Simulation summary

| crystal | system | functional | remark | result |
|---|---|---|---|---|
| gaseous GaMe2(CH2SiMe3) | name: dimethyl(trimethylsilylmethyl)gallium | ωB97M-V//ωB97X-D3(BJ) | - | E(cation//cation) − E(cation//neutral) -0.89 eV |
| gaseous c-C2H4O | name: ethylene oxide | ωB97M-V//ωB97X-D3(BJ) | - | E(cation//cation) − E(cation//neutral) -0.12 eV |
| gaseous GaMe(OtBu) | name: (tert-butoxo)(methyl)gallium | ωB97M-V//ωB97X-D3(BJ) | - | E(cation//cation) − E(cation//neutral) -1.12 eV; change in anion energy upon geometry optimization from the neutral structure -0.40 eV |
| gaseous HfMeF | name: fluoro(methyl)hafnium | ωB97M-V//ωB97X-D3(BJ) | the spin-orbit correction may lower a closed shell slightly too much | E(cation//cation) − E(cation//neutral) -0.21 eV; change in anion energy upon geometry optimization from the neutral structure -0.07 eV |